We ran transition-state theory on rev-vdW-DF2//r2SCAN+rVV10 on MoCl5 adsorbed on a full inhibitor layer of (dimethylamino)trimethylsilane (bound by SiMe3(NMe2) + H* → SiC3H9* + C2H7N; 2.8 per nm²), less one molecule per cell, on amorphous SiO2 surface bearing 4.1 OH groups per nm² (surface cell area 1.45 nm²) (remark: not checked against measurements; one patch of a glass that a learned potential made; the slab has a lower form; with estimated vibrations) and found that its 250 °C rate constant for desorption as the intact molecule, as log10(k/s⁻¹) is 12.4.